DFT results

* a-BCN (atomic ratio B:C:N = 15:70:15, mass density 3.295 g cm⁻³): r2SCAN with HSE06's shift (remark: a learned potential made the glass; this method failed a lab check: refractive index) refractive index n at λ = 633 nm 2.772
* amorphous Si53Al20P20B7 oxide: r2SCAN with HSE06's shift (remark: a learned potential made the glass) calculated Tauc-plot optical bandgap 7.20 eV, refractive index n at λ = 633 nm 1.488
* amorphous Sn44Al30Si14In12 oxide: r2SCAN+rVV10 (remark: a learned potential made the glass) mass per unit volume 5.221 g/cm3, elastic modulus (E) 123 GPa, average cation CN 5.20, mean bond length 1.965 Å, energy of formation from the elements -2.31 eV atom⁻¹
* amorphous Fe51Co34Ta15: DFT-r2SCAN (remark: a learned potential made the glass) mass per unit volume 10.06 g/cm3, mean coordination number 12.7, mean bond length 2.619 Å, energy of formation from the elements 0.0706 eV atom⁻¹